DFT results

[PBEsol] tetragonal MgF2, biaxial ε∥ = +1%, (001) plane: frequency of the lowest Γ-point optical mode (negative values denote imaginary frequencies) = 90.33 cm^-1, average ε∞ = 1.995, directionally averaged long-wavelength refractive index = 1.412, linear birefringence (e-ray index minus o-ray index) = 0.007; vs lab value: unstrained MgF2 (P42/mnm): refractive index = 1.34 (polycrystal, at 5000 nm), size of the birefringence = 0.012 (single crystal, green light, optically positive); unstrained MgF2 (rutile, P42/mnm): electronic permittivity = 1.9
[PBE] B4 MgO: frequency of the lowest Γ-point optical mode (negative values denote imaginary frequencies) = 185.9 cm^-1, average ε∞ = 3.026, directionally averaged long-wavelength refractive index = 1.739, linear birefringence (e-ray index minus o-ray index) = 0.029; vs lab value: MgO (Fm-3m): electronic permittivity = 2.95 (square of refractive index), refractive index = 1.74 (mean index)
[RPBE] GeSiO4 (No. 216), in the HfSiO4 lattice: frequency of the lowest Γ-point optical mode (negative values denote imaginary frequencies) = 96.53 cm^-1
[PET-OMat-S (machine-learned potential)] cubic Ag2O (Pn-3m), -1.5% biaxial strain in the (001) plane: frequency of the lowest Γ-point optical mode (negative values denote imaginary frequencies) = 32.50 cm^-1
[PET-OMat-S (machine-learned potential)] SnSi5C6 (No. 156): frequency of the lowest Γ-point optical mode (negative values denote imaginary frequencies) = 95.88 cm^-1
[PET-MAD-S 1.6 (machine-learned potential)] ScGeInTe4 (No. 119): frequency of the lowest Γ-point optical mode (negative values denote imaginary frequencies) = -112.9 cm^-1
[LDA] Nb2GeC (P3m1): frequency of the lowest Γ-point optical mode (negative values denote imaginary frequencies) = 35.78 cm^-1
[r²SCAN] ThSi (P63/mmc), +3% uniaxial strain along [0001]: frequency of the lowest Γ-point optical mode (negative values denote imaginary frequencies) = -49.22 cm^-1